Computed values

- ZrSiO4 in I4_1/amd, tetragonal, V(O)-H(i) associate, charge -1, C1 symmetry, local vibrational mode: the 2nd highest of 2: HSE06 at r2SCAN's lattice (remark: may lie within the host's longitudinal optical band) harmonic wavenumber 1125 cm^-1
- amorphous oxide with a metal composition of In:Ga:Zn = 2:2:1, O atom (bonded to 1 In and 2 Ga; 2.62 Å from the defect) at interstitial H (charge +1; as a hydroxyl; nearest metals Ga at 2.3 Å, Ga at 2.5 Å, Ga at 2.5 Å, In at 2.6 Å and Zn at 3.0 Å): r2SCAN (remark: such values missed their lab check; a learned potential made the glass; the sign means little, as η is near 1) ¹⁷O quadrupolar coupling constant C_Q -4.64 MHz, quadrupolar asymmetry 0.93
- substrate-free HfO2 film 6 cation layers thick, cut parallel to the (-111) plane of the monoclinic P21/c crystal, bare, doped with 1 Si for Hf per 44 Å² cell, dopants in the middle layers: PBEsol on r2SCAN+rVV10 geometries (remark: not checked against measurements) Si incorporation energy with uptake of α-cristobalite SiO2 and release of monoclinic HfO2 1.895 eV per Si, magnitude of the doping-induced change in the vacuum-level step 0.07 eV
- gas-phase dissociative electron attachment e⁻ + InMe(SMe) → In(SMe) + CH3⁻: CCSD(T)//ωB97X-D3(BJ) (remark: not checked against measurements) E_th (thermochemical, 0 K) 0.77 eV
- the gas-phase dissociative ionization e⁻ + Hf(OEt) → Hf⁺ + OEt + 2 e⁻: B2GP-PLYP-D3(BJ)//ωB97X-D3(BJ) (remark: not checked against measurements; an atom's spin-orbit lowering may be too small; a structure keeps a stray imaginary mode) E_th (thermochemical, 0 K) 11.80 eV
- Ti2GaC MAX phase, r2SCAN lattice parameters and atomic positions: r2SCAN+SOC + Boltzmann transport with a constant relaxation time (remark: the same calculation in r2SCAN missed its lab check on Hall coefficients for a constant mean free path; the mean Hall coefficient's sign depends on the scattering that is assumed; so anisotropic that a polycrystal's value can lie far from the mean) 295 K ordinary Hall coeff. (low field, B along a, − for electrons, + for holes) -3.45 ×10⁻¹⁰ m³/C, low-field ordinary Hall coefficient R_H at 295 K for B ∥ c 0.816 ×10⁻¹⁰ m³/C, orientationally averaged weak-field ordinary Hall coefficient at 295 K -2.03 ×10⁻¹⁰ m³/C
- one Y atom on a free-standing octahedral (1T) TiS2 monolayer missing one S atom from the upper face and a nearest S atom from the lower face, initial adsorption site, periodic layer of 46 atoms per supercell: r2SCAN+rVV10 work function of the atom-bearing side 4.74 eV
- gas-phase reaction Ca(OEt)2 → Ca(OH)(OEt) + C2H4: ωB97M-V//PBE0-D3(BJ) (remark: not checked against measurements) ΔrH(298 K) 54.5 kJ mol⁻¹, Gibbs free energy of reaction at 298 K and 1 bar 12 kJ mol⁻¹, Gibbs free energy of reaction at 500 K and 1 bar -20 kJ mol⁻¹, Gibbs free energy of reaction at 700 K and 1 bar -51 kJ mol⁻¹
- gaseous Ru(EtCp), name: (ethylcyclopentadienyl)ruthenium: ωB97X-D3(BJ) Hirshfeld partial charge on ruthenium 0.23 e, Hirshfeld partial charge on the C5H4Et ligand -0.23 e, Hirshfeld spin density on Ru 0.87, Hirshfeld spin population on the ethylcyclopentadienyl ligand 0.13
- GaN in P6_3mc, hexagonal, 30° Shockley partial dislocation on the basal plane, Burgers vector 1/3⟨1-100⟩, line along ⟨11-20⟩, glide plane (0001), core structure: Ga core: glide set, with its core atoms paired along the line; N core: glide set, unreconstructed, dipole array with cores 15 Å apart: r2SCAN (remark: not checked against measurements; the cell has little or no gap, so it may not be converged) min. bond angle (N core) 97 °, max. bond angle, N dislocation core 131 °
- gas-phase reaction SiH2Br2 → SiHBr2 + H: a collision-limit estimate on ωB97M(2)//PBE0-D3(BJ) (remark: not checked against measurements) upper-bound log10 k(p→∞) at 200 °C, with k in s⁻¹ -24.6, upper-bound log10 k(p→∞) at 300 °C, with k in s⁻¹ -17.3, upper-bound log10 k(p→∞) at 400 °C, with k in s⁻¹ -12.1
- low-density amorphous InGaZnO4 (5.24 g/cm³), O atom (bonded to 2 In and 2 Zn; 2.60 Å from the defect) at interstitial H (charge -1; as H on metal; nearest metals Ga at 1.6 Å, Zn at 2.4 Å, Zn at 2.4 Å, Zn at 2.8 Å and In at 3.0 Å): HSE06 on r2SCAN geometries (remark: such values missed their lab check; a learned potential made the glass; usually not the lowest form at this charge) ¹⁷O quadrupolar coupling constant C_Q 1.64 MHz